First-principles data

* CH3NCH2 adsorbed on the TiSi2 (131) facet terminated by silicon and titanium (C54 structure, a axis shortest, c axis longest): rev-vdW-DF2 (remark: this method missed its lab check on binding energies) adsorption free energy in the harmonic approximation at 200 °C and 10 Pa -0.81 eV, adsorption free energy in the harmonic approximation at 300 °C and 10 Pa -0.52 eV, adsorption free energy in the harmonic approximation at 400 °C and 10 Pa -0.24 eV